Simulation summary

According to HSE, a Ga-for-Al substitution paired with a C-for-N substitution (GaAl–CN) in wurtzite aluminium nitride (P6$_{3}$mc, No. 186) (charge 0, spin 1/2, about C1 symmetry, nucleus: N with 4 Al at 1.89 to 1.92 Å, 3.01 Å from the atom with the most spin) has an isotropic hyperfine parameter A$_{iso}$ of ¹⁴N of 6.90 MHz, an axial part b of the ¹⁴N hyperfine interaction (A∥ = a$_{iso}$ + 2b) of 3.18 MHz, a ¹⁴N nuclear quadrupole coupling constant of 0.32 MHz, a η$_{Q}$ of 0.45, a Voronoi atomic spin population ρ of 0.058 electrons and a l = 0 projected spin population in the atom's PAW sphere of 0.003 electrons.